Computed values

β-Ga2O3:Se (C2/m) with [Se] = 1.6×10²¹ cm⁻³ (4.17% of the Ga sites), dopants: neutral and periodic, site neighbors: 4 O, lattice: undoped r2SCAN, site symmetry: m, SOC: off by HSE06 on r2SCAN geometries (remark: not checked against measurements; another form is close in energy, and other methods may prefer it) => calculated mean energy of the lowest majority-spin impurity band in the gap (above the valence band edge) 0.81 eV, calculated bottom of the lowest majority-spin impurity band in the gap (above the valence band edge) 0.47 eV, calculated top of the lowest majority-spin impurity band in the gap (above the valence band edge) 0.90 eV, filling of the lowest majority-spin impurity band in the gap 100 %, share on Se of the lowest majority-spin impurity band in the gap 16 %, share on Se's neighbors of the lowest majority-spin impurity band in the gap 65 %
SiC (polytype 3C, space group F-43m, dopant Mn, C-site dopant occupancy 3.12%, concentration 1.5×10²¹ cm⁻³), neutral dopant superlattice, lattice fixed at the undoped r2SCAN value, C_s site, without SOC by TASK on r2SCAN geometries (remark: not checked against measurements; another form is close in energy, and other methods may prefer it) => calculated mean energy of the lowest majority-spin impurity band in the gap (above the valence band edge) 0.66 eV, calculated bottom of the lowest majority-spin impurity band in the gap (above the valence band edge) 0.44 eV, calculated top of the lowest majority-spin impurity band in the gap (above the valence band edge) 0.85 eV, filling of the lowest majority-spin impurity band in the gap 100 %, share on Mn of the lowest majority-spin impurity band in the gap 69 %, share on Mn's neighbors of the lowest majority-spin impurity band in the gap 5 %
MgZnO2 (Pmc2₁) with 3.12% Mo on the Mg site, 6.6×10²⁰ Mo atoms/cm³, ordered alloy, periodic array of neutral dopants, at the undoped r2SCAN lattice, site symmetry 1, no spin-orbit coupling by TASK on r2SCAN geometries (remark: not checked against measurements; another form is close in energy, and other methods may prefer it; dopant states pin the Fermi level, so the carrier count is an estimate) => calculated mean energy of the lowest majority-spin impurity band in the gap (above the valence band edge) 2.17 eV, calculated bottom of the lowest majority-spin impurity band in the gap (above the valence band edge) 2.17 eV, calculated top of the lowest majority-spin impurity band in the gap (above the valence band edge) 2.18 eV, filling of the lowest majority-spin impurity band in the gap 100 %, share on Mo of the lowest majority-spin impurity band in the gap 78 %, share on Mo's neighbors of the lowest majority-spin impurity band in the gap 15 %
2H-WS2 (P63/mmc) with Mn on 4.17% of the W sites (7.7×10²⁰ cm⁻³), bulk layered crystal, periodic array of neutral dopants, at the undoped r2SCAN+rVV10 lattice, site symmetry mm2, no spin-orbit coupling by r2SCAN on r2SCAN+rVV10 geometries (remark: not checked against measurements; another form is close in energy, and other methods may prefer it; the valence band edge is ill-defined) => calculated mean energy of the lowest majority-spin impurity band in the gap (above the valence band edge) 0.12 eV, calculated bottom of the lowest majority-spin impurity band in the gap (above the valence band edge) 0.06 eV, calculated top of the lowest majority-spin impurity band in the gap (above the valence band edge) 0.16 eV, filling of the lowest majority-spin impurity band in the gap 100 %, share on Mn of the lowest majority-spin impurity band in the gap 17 %, share on Mn's neighbors of the lowest majority-spin impurity band in the gap 14 %
β-Ga2O3:Te (C2/m) with [Te] = 1.6×10²¹ cm⁻³ (4.17% of the Ga sites), dopants: neutral and periodic, site neighbors: 6 O, lattice: undoped r2SCAN, site symmetry: m, SOC: off by TASK on r2SCAN geometries (remark: not checked against measurements; another form is close in energy, and other methods may prefer it) => calculated mean energy of the lowest majority-spin impurity band in the gap (above the valence band edge) 1.09 eV, calculated bottom of the lowest majority-spin impurity band in the gap (above the valence band edge) 0.85 eV, calculated top of the lowest majority-spin impurity band in the gap (above the valence band edge) 1.17 eV, filling of the lowest majority-spin impurity band in the gap 100 %, share on Te of the lowest majority-spin impurity band in the gap 23 %, share on Te's neighbors of the lowest majority-spin impurity band in the gap 63 %
hexagonal 2H-WSe2 (P63/mmc) with W sites 4.17% occupied by Mn (6.7×10²⁰ dopants/cm³), bulk van der Waals crystal, ordered neutral dopants, lattice fixed at undoped-host r2SCAN+rVV10 values, mm2 (C2v) site, without spin-orbit coupling by LAK on r2SCAN+rVV10 geometries (remark: not checked against measurements; another form is close in energy, and other methods may prefer it; the valence band edge is ill-defined) => calculated mean energy of the lowest majority-spin impurity band in the gap (above the valence band edge) 0.20 eV, calculated bottom of the lowest majority-spin impurity band in the gap (above the valence band edge) 0.13 eV, calculated top of the lowest majority-spin impurity band in the gap (above the valence band edge) 0.23 eV, filling of the lowest majority-spin impurity band in the gap 100 %, share on Mn of the lowest majority-spin impurity band in the gap 10 %, share on Mn's neighbors of the lowest majority-spin impurity band in the gap 14 %